Compound & Symmetry & Case & Theory & Remark & Result \\
\hline
α-quartz SiO2 & P3221 & C on Si's site next to interstitial H, charge 0, spin 1/2, about C1 symmetry, nucleus: O with 1 C at 1.38 Å and 1 Si at 1.65 Å, 1.38 Å from the atom with the most spin & HSE06 & this charge is never the stable one & principal component of A(¹⁷O) with the smallest absolute value 4.35 MHz; intermediate-magnitude principal value of the ¹⁷O hyperfine tensor 4.98 MHz; ¹⁷O A-tensor eigenvalue of largest magnitude -43.5 MHz; core-polarization contribution to the ¹⁷O isotropic hyperfine coupling constant 11.5 MHz \\
YIrGe$_2$ & Immm & r2SCAN structure, axes a < b < c & r2SCAN+SOC & - & ballistic conductance per unit area across the (001) plane 0.168 ×10¹⁵ S/m²; ballistic conductance per unit area across the (100) plane 0.418 ×10¹⁵ S/m²; ballistic conductance per unit area across the (010) plane 0.161 ×10¹⁵ S/m²; ballistic conductance per unit area across the (110) plane 0.392 ×10¹⁵ S/m²; ballistic conductance per unit area across the (101) plane 0.413 ×10¹⁵ S/m²; ballistic conductance per unit area across the (011) plane 0.165 ×10¹⁵ S/m² \\
NH$_2$- and NH-covered beta-phase Si$_3$N$_4$(0001) (6.0 and 6.0 per nm², respectively) & - & N atom (in Cl4H5HfN3Ta; bonded to 2 H, Ta and Hf) of the adsorbed product of the step Hf-N-H* + TaCl5 → Hf-N-TaCl4* + HCl (earlier: HfCl4 binds at N-H and loses Cl as HCl, then NH3 replaces the grafted group's Cl with NH2, releasing HCl (three times)), coverage 0.67 per nm² & PBEsol ΔSCF on r2SCAN+rVV10 geometries & not checked against measurements; the product may have lower forms & N 1s binding energy shift relative to N bonded to 3 H in gas-phase NH$_3$ -3.79 eV \\
Si & - & nearest-neighbor $\mathrm{Sn_{Si}}$–$\mathrm{Li_{i}}$ pair, charge +1, atom: Sn with 4 Si at 2.52 to 2.58 Å and 1 Li at 2.78 Å, part of the defect & PBEsol ΔSCF on r2SCAN geometries & such values missed their lab check, which had only other elements; one k-point can split like atoms by about 0.3 eV & Sn 3d core-level shift with respect to Sn_Si in the 0 charge state 0.39 eV \\
low-density a-InGaZnO$_4$ (ρ = 5.53 g/cm³) & - & O atom (bonded to 2 In, 1 Ga and 1 Zn; 3.25 Å from the defect) at an O vacancy holding two H (charge 0; as two H on metals; the missing O was bonded to 1 In, 1 Ga and 1 Zn; nearest metals Zn at 2.6 Å, In at 2.6 Å, Ga at 2.7 Å, Zn at 2.9 Å and Zn at 3.2 Å) & LAK on r2SCAN geometries & such values missed their lab check; a learned potential made the glass & ¹⁷O quadrupolar coupling constant C_Q -2.69 MHz \\
gas-phase dissociative ionization e⁻ + AlH2(tBu) → AlH2 + tBu⁺ + 2 e⁻ & - & - & PBE0-D3(BJ)//ωB97X-D3(BJ) & not checked against measurements & thermochemical onset at 0 K 9.43 eV \\
bare Si0.5Ge0.5(100), with buckled dimers (p(2×2)) & - & Cl atom (bonded to Si of the surface) of reacted HCl (split into Cl (on Si) and H (on Ge)), coverage 0.82 per nm² & r2SCAN on r2SCAN+rVV10 geometries & one random arrangement of the alloy; other products may be lower & atoms-in-molecules (AIM) charge on Cl in the ground state -0.76 e; Q$_{Bader}$ of Cl (final state, incl. core-hole charge) -0.03 e; core-hole-induced increase in the adsorbate's Bader electron count (overestimates CT) 0.26 \\
wurtzite AlN with Zn on 12.5% of the cation sites and W on 4.17% of the cation sites & - & stress-free, one quasi-random Al40Zn6W2N48 cell & PBEsol & - & longitudinal acoustic velocity along c (open circuit) 8.97 km/s \\
bare Al(110) following nitrogen adsorption, 13.3 × 10¹⁴ cm⁻² N added & - & 0.90 nm² cell & RPBE//r2SCAN+rVV10 & a rebuilt layer, which a real surface needn't reach; r2SCAN+rVV10 missed its lab check on level shifts & electron work function 3.11 eV; change in work function from the unmodified surface -0.91 eV \\
S at the coincidence interface of Ir(111) with Ta-terminated WC-type TaN(0001) & - & one solute atom per 1.02 nm², matched at 16:13 surface cells, rotated by 13.9°, TaN strained by 2.7% and 2.7% & r2SCAN & not checked against measurements; an idealized interface, with no sites tried inside the TaN; the host has moments that may be an artifact; the conductor would break within itself first & surface segregation energy E$_{seg}$^surf relative to substitution in bulk Ir, solute on the TaN fracture surface (negative if bound) -6.71 eV \\
α-quartz GeO$_2$ & P3$_1$21 & nearest-neighbor $\mathrm{V_{O}}$–$\mathrm{V_{O}}$ pair, charge -1, spin 1/2, about C2 symmetry, nucleus: Ge with 2 O at 1.83 Å, with the most spin & PBEsol on HSE06 geometries & the isotropic part lacks core polarization & isotropic component of the germanium-73 hyperfine tensor -415 MHz; anisotropic ⁷³Ge hyperfine coupling constant b (A∥ = a + 2b) -6.53 MHz \\
amorphous gallium zinc oxide with an atomic Ga:Zn ratio of 5:1 & - & H that isn't a hydroxyl's at an O vacancy holding one H (charge 0; with one electron trapped on metals) & r2SCAN & not checked against measurements; a learned potential made the glass; such forms are almost never the stable ones; some sites may ionize in a larger cell; some sites aren't minima in HSE06 & isotropic ¹H hyperfine coupling (mean over the 3 sites where it's bonded to 1 Ga and 1 Zn) 99 MHz \\
CH$_3$F* ⟶ CH$_3$* + F* at the Si-terminated (011) facet of PtSi (lattice constants b < a < c) & - & - & harmonic transition-state theory on rev-vdW-DF2 & this method missed its lab check on barriers & log10 of the rate constant of the forward reaction in s⁻¹ at 200 °C 8.7; log10 of the rate constant of the forward reaction in s⁻¹ at 300 °C 9.2; log10 of the rate constant of the forward reaction in s⁻¹ at 400 °C 9.6; lg(k$_{rev}$/s⁻¹) at 300 °C, site-normalised, unit coverages -17.9; base-10 logarithm of the reactive sticking coefficient at 300 °C -3.1 \\
amorphous phase of In-Ga-Zn-O with 2:2:1 cation stoichiometry & - & Zn atom (bonded to 5 O; 2.91 Å from the defect) at interstitial H (charge -1; as a hydroxyl; nearest metals Ga at 2.3 Å, Ga at 2.8 Å, In at 2.9 Å, Zn at 2.9 Å and In at 3.3 Å) & r2SCAN & such values missed their lab check; a learned potential made the glass; metals trap two of the electrons, and in HSE06 such forms are almost never as stable as charge +1; includes a lasting rearrangement of the glass & ⁶⁷Zn NQCC (C_Q) -20.1 MHz; electric-field-gradient (EFG) asymmetry η 0.89 \\
TeH(SH) → Te(SH) + H (gas phase) & - & - & ωB97M-V//ωB97X-D3(BJ) & not checked against measurements & bond dissociation energy at 0 K 2.56 eV \\
Ta & Im-3m & step along [1-10] on the (110) surface, unreconstructed, one layer high & PBEsol & not checked against measurements; not resolved from the numerical error & step-step interaction coefficient A (energy per unit length A/w², terrace width w) 41 meV Å \\